{"formula": "V_O+H near the interface of the Al-doped HfO2/SiO2 stack on Si(001)", "case": "0.5 Å into the amorphous SiO2 from interface 2, the first interface of SiO2 with HfO2", "xc": "HISS", "remark": "one site in one model; shallow levels aren't counted; the passivant doesn't stay bonded at the defect; includes a wider rearrangement of the stack", "stable charge state at the Si VBM [e]": 1, "charge state of lowest formation energy at the Si conduction band minimum [e]": -1}
{"formula": "substitutional Hf on the Si site near the Si(001) surface covered with HfO2", "case": "0.4 Å on the HfO2 side of interface 2, the lower Si(001)/HfO2 interface, site bonded to 2 O, 2 Si", "xc": "TASK", "remark": "one site in one model; shallow levels aren't counted; includes a wider rearrangement of the stack", "stable charge state at the Si VBM [e]": 1, "charge state of lowest formation energy at the Si conduction band minimum [e]": 0.00}